Computed values

Within RPBE, the Σ = 3 (111) symmetric tilt boundary about [1-10] in bcc molybdenum decorated with interstitial carbon (one C atom per 0.17 nm² of boundary, pulled along its normal at 0 K with the lateral lattice held, 30-site bicrystal 4.5 Å across at its narrowest with boundaries 14 Å apart) (remark: not checked against measurements) is found to have a last normal stress before it first gives way of 29.9 GPa.